N incorporated on the Ge sublattice in orthorhombic dicalcium germanide was studied in DD-RSH-CAM, where its transition level above valence band (+1/0) equals 0.47 eV and its transition level below conduction band (+1/0) equals 0.22 eV. Substitutional As adjacent to substitutional P in cubic diamond (carbon) was studied in r²SCAN, where its transition level above valence band (+2/+1) equals 2.44 eV.